Relaxed structures from a DFT study of CdTe (F-43m); in tension along [210]

They can include metastable forms, forms that only their symmetry keeps from distorting, and reference structures, such as a clean host or a free molecule. Many lattices were held, and may come from another functional.

The crystal (CdTe), relaxed in r2SCAN with its tensile strain held at 1% and its other strains free:
{"group": "C2", "cell": {"a": 6.543, "b": 6.518, "c": 4.637, "beta": 134.49}, "sites": [["Cd", "2b", 0, 0.0006, 0.5], ["Te", "2a", 0, 0.7494, 0]]}

The crystal (CdTe), relaxed in r2SCAN with its tensile strain held at 2.5% and its other strains free:
{"group": "C2", "cell": {"a": 6.53, "b": 6.463, "c": 4.645, "beta": 133.75}, "sites": [["Cd", "2a", 0, 0.0016, 0], ["Te", "2b", 0, 0.7484, 0.5]]}

The crystal (CdTe), relaxed in r2SCAN with its tensile strain held at 5% and its other strains free:
{"group": "C2", "cell": {"a": 6.531, "b": 6.366, "c": 4.656, "beta": 132.6}, "sites": [["Cd", "2a", 0, 0.0033, 0], ["Te", "2b", 0, 0.7467, 0.5]]}

The crystal (CdTe), relaxed in r2SCAN with its tensile strain held at 7.5% and its other strains free:
{"group": "C2", "cell": {"a": 6.544, "b": 6.263, "c": 4.667, "beta": 131.51}, "sites": [["Cd", "2b", 0, 0.0051, 0.5], ["Te", "2a", 0, 0.7449, 0]]}

The crystal (CdTe), relaxed in r2SCAN with its tensile strain held at 10% and its other strains free:
{"group": "C2", "cell": {"a": 6.578, "b": 6.151, "c": 4.675, "beta": 130.49}, "sites": [["Cd", "2b", 0, 0.0069, 0.5], ["Te", "2a", 0, 0.7431, 0]]}

The crystal (CdTe), relaxed in r2SCAN with its tensile strain held at 12.5% and its other strains free:
{"group": "C2", "cell": {"a": 6.632, "b": 6.023, "c": 4.69, "beta": 129.62}, "sites": [["Cd", "2a", 0, 0.0086, 0], ["Te", "2b", 0, 0.7414, 0.5]]}

The crystal (CdTe), relaxed in r2SCAN with its tensile strain held at 15% and its other strains free:
{"group": "C2", "cell": {"a": 6.713, "b": 5.878, "c": 4.705, "beta": 128.88}, "sites": [["Cd", "2a", 0, 0.0105, 0], ["Te", "2b", 0, 0.7395, 0.5]]}

The crystal (CdTe), relaxed in r2SCAN with its tensile strain held at 17.5% and its other strains free:
{"group": "C2", "cell": {"a": 6.812, "b": 5.711, "c": 4.723, "beta": 128.25}, "sites": [["Cd", "2b", 0, 0.0126, 0.5], ["Te", "2a", 0, 0.7374, 0]]}

The crystal (CdTe), relaxed in r2SCAN with its tensile strain held at 20% and its other strains free:
{"group": "C2", "cell": {"a": 6.934, "b": 5.524, "c": 4.74, "beta": 127.75}, "sites": [["Cd", "2a", 0, 0.0151, 0], ["Te", "2b", 0, 0.7349, 0.5]]}

The crystal (CdTe), relaxed in r2SCAN with its tensile strain held at 27.5% and its other strains free:
{"group": "C2", "cell": {"a": 7.297, "b": 4.902, "c": 4.717, "beta": 126.05}, "sites": [["Cd", "2b", 0, 0.0324, 0.5], ["Te", "2a", 0, 0.7176, 0]]}

The crystal (CdTe), relaxed in r2SCAN with its tensile strain held at 25% and its other strains free:
{"group": "C2", "cell": {"a": 7.18, "b": 5.107, "c": 4.744, "beta": 126.7}, "sites": [["Cd", "2b", 0, 0.0245, 0.5], ["Te", "2a", 0, 0.7255, 0]]}

The crystal (CdTe), relaxed in r2SCAN with its tensile strain held at 22.5% and its other strains free:
{"group": "C2", "cell": {"a": 7.056, "b": 5.315, "c": 4.747, "beta": 127.23}, "sites": [["Cd", "2a", 0, 0.0194, 0], ["Te", "2b", 0, 0.7306, 0.5]]}

The crystal (CdTe), relaxed in PBEsol with its tensile strain held at 1% and its other strains free:
{"group": "C2", "cell": {"a": 6.478, "b": 6.454, "c": 4.591, "beta": 134.49}, "sites": [["Cd", "2a", 0, 0.0007, 0], ["Te", "2b", 0, 0.7493, 0.5]]}

The crystal (CdTe), relaxed in PBEsol with its tensile strain held at 2.5% and its other strains free:
{"group": "C2", "cell": {"a": 6.465, "b": 6.4, "c": 4.598, "beta": 133.74}, "sites": [["Cd", "2b", 0, 0.0017, 0.5], ["Te", "2a", 0, 0.7483, 0]]}

The crystal (CdTe), relaxed in PBEsol with its tensile strain held at 5% and its other strains free:
{"group": "C2", "cell": {"a": 6.463, "b": 6.304, "c": 4.608, "beta": 132.57}, "sites": [["Cd", "2a", 0, 0.0034, 0], ["Te", "2b", 0, 0.7466, 0.5]]}

The crystal (CdTe), relaxed in PBEsol with its tensile strain held at 7.5% and its other strains free:
{"group": "C2", "cell": {"a": 6.471, "b": 6.204, "c": 4.619, "beta": 131.46}, "sites": [["Cd", "2a", 0, 0.0052, 0], ["Te", "2b", 0, 0.7448, 0.5]]}

The crystal (CdTe), relaxed in PBEsol with its tensile strain held at 10% and its other strains free:
{"group": "C2", "cell": {"a": 6.497, "b": 6.096, "c": 4.628, "beta": 130.42}, "sites": [["Cd", "2b", 0, 0.007, 0.5], ["Te", "2a", 0, 0.743, 0]]}

The crystal (CdTe), relaxed in PBEsol with its tensile strain held at 12.5% and its other strains free:
{"group": "C2", "cell": {"a": 6.545, "b": 5.973, "c": 4.642, "beta": 129.51}, "sites": [["Cd", "2a", 0, 0.0088, 0], ["Te", "2b", 0, 0.7412, 0.5]]}

The crystal (CdTe), relaxed in PBEsol with its tensile strain held at 15% and its other strains free:
{"group": "C2", "cell": {"a": 6.616, "b": 5.833, "c": 4.657, "beta": 128.72}, "sites": [["Cd", "2a", 0, 0.0108, 0], ["Te", "2b", 0, 0.7392, 0.5]]}

The crystal (CdTe), relaxed in PBEsol with its tensile strain held at 17.5% and its other strains free:
{"group": "C2", "cell": {"a": 6.708, "b": 5.669, "c": 4.675, "beta": 128.06}, "sites": [["Cd", "2b", 0, 0.0129, 0.5], ["Te", "2a", 0, 0.7371, 0]]}

The crystal (CdTe), relaxed in PBEsol with its tensile strain held at 20% and its other strains free:
{"group": "C2", "cell": {"a": 6.827, "b": 5.463, "c": 4.691, "beta": 127.55}, "sites": [["Cd", "2b", 0, 0.0164, 0.5], ["Te", "2a", 0, 0.7336, 0]]}

The crystal (CdTe), relaxed in PBEsol with its tensile strain held at 25% and its other strains free:
{"group": "C2", "cell": {"a": 7.116, "b": 4.949, "c": 4.698, "beta": 126.74}, "sites": [["Cd", "2a", 0, 0.0291, 0], ["Te", "2b", 0, 0.7209, 0.5]]}

The crystal (CdTe), relaxed in PBEsol with its tensile strain held at 22.5% and its other strains free:
{"group": "C2", "cell": {"a": 6.963, "b": 5.231, "c": 4.705, "beta": 127.13}, "sites": [["Cd", "2a", 0, 0.0209, 0], ["Te", "2b", 0, 0.7291, 0.5]]}

The crystal (CdTe), relaxed in RPBE with its tensile strain held at 1% and its other strains free:
{"group": "C2", "cell": {"a": 6.707, "b": 6.684, "c": 4.752, "beta": 134.49}, "sites": [["Cd", "2a", 0, 0.0005, 0], ["Te", "2b", 0, 0.7495, 0.5]]}

The crystal (CdTe), relaxed in RPBE with its tensile strain held at 2.5% and its other strains free:
{"group": "C2", "cell": {"a": 6.696, "b": 6.632, "c": 4.759, "beta": 133.75}, "sites": [["Cd", "2a", 0, 0.0014, 0], ["Te", "2b", 0, 0.7486, 0.5]]}

The crystal (CdTe), relaxed in RPBE with its tensile strain held at 5% and its other strains free:
{"group": "C2", "cell": {"a": 6.697, "b": 6.547, "c": 4.769, "beta": 132.6}, "sites": [["Cd", "2a", 0, 0.0028, 0], ["Te", "2b", 0, 0.7472, 0.5]]}

The crystal (CdTe), relaxed in RPBE with its tensile strain held at 7.5% and its other strains free:
{"group": "C2", "cell": {"a": 6.707, "b": 6.457, "c": 4.778, "beta": 131.48}, "sites": [["Cd", "2a", 0, 0.0041, 0], ["Te", "2b", 0, 0.7459, 0.5]]}

The crystal (CdTe), relaxed in RPBE with its tensile strain held at 10% and its other strains free:
{"group": "C2", "cell": {"a": 6.729, "b": 6.368, "c": 4.784, "beta": 130.4}, "sites": [["Cd", "2a", 0, 0.0054, 0], ["Te", "2b", 0, 0.7446, 0.5]]}

The crystal (CdTe), relaxed in RPBE with its tensile strain held at 12.5% and its other strains free:
{"group": "C2", "cell": {"a": 6.768, "b": 6.273, "c": 4.791, "beta": 129.41}, "sites": [["Cd", "2b", 0, 0.0064, 0.5], ["Te", "2a", 0, 0.7436, 0]]}

The crystal (CdTe), relaxed in RPBE with its tensile strain held at 15% and its other strains free:
{"group": "C2", "cell": {"a": 6.826, "b": 6.174, "c": 4.798, "beta": 128.5}, "sites": [["Cd", "2a", 0, 0.0074, 0], ["Te", "2b", 0, 0.7426, 0.5]]}

The crystal (CdTe), relaxed in RPBE with its tensile strain held at 17.5% and its other strains free:
{"group": "C2", "cell": {"a": 6.898, "b": 6.067, "c": 4.805, "beta": 127.68}, "sites": [["Cd", "2a", 0, 0.0084, 0], ["Te", "2b", 0, 0.7416, 0.5]]}

The crystal (CdTe), relaxed in RPBE with its tensile strain held at 20% and its other strains free:
{"group": "C2", "cell": {"a": 6.982, "b": 5.956, "c": 4.81, "beta": 126.91}, "sites": [["Cd", "2a", 0, 0.0093, 0], ["Te", "2b", 0, 0.7407, 0.5]]}

The crystal (CdTe), relaxed in RPBE with its tensile strain held at 22.5% and its other strains free:
{"group": "C2", "cell": {"a": 7.076, "b": 5.843, "c": 4.815, "beta": 126.21}, "sites": [["Cd", "2a", 0, 0.0102, 0], ["Te", "2b", 0, 0.7398, 0.5]]}

The crystal (CdTe), relaxed in RPBE with its tensile strain held at 25% and its other strains free:
{"group": "C2", "cell": {"a": 7.177, "b": 5.73, "c": 4.818, "beta": 125.55}, "sites": [["Cd", "2a", 0, 0.0112, 0], ["Te", "2b", 0, 0.7388, 0.5]]}

The crystal (CdTe), relaxed in RPBE with its tensile strain held at 30% and its other strains free:
{"group": "C2", "cell": {"a": 7.39, "b": 5.512, "c": 4.818, "beta": 124.31}, "sites": [["Cd", "2b", 0, 0.0133, 0.5], ["Te", "2a", 0, 0.7367, 0]]}

The crystal (CdTe), relaxed in RPBE with its tensile strain held at 32.5% and its other strains free:
{"group": "C2", "cell": {"a": 7.499, "b": 5.41, "c": 4.816, "beta": 123.72}, "sites": [["Cd", "2a", 0, 0.0143, 0], ["Te", "2b", 0, 0.7357, 0.5]]}

The crystal (CdTe), relaxed in RPBE with its tensile strain held at 27.5% and its other strains free:
{"group": "C2", "cell": {"a": 7.281, "b": 5.625, "c": 4.82, "beta": 124.92}, "sites": [["Cd", "2a", 0, 0.0121, 0], ["Te", "2b", 0, 0.7379, 0.5]]}
